Simulation summary

- Ga4P3N (space group P-43m): GGA-PBEsol (remark: doubtful) density of states within about 0.4 eV of the Fermi level 0.042 states/eV per atom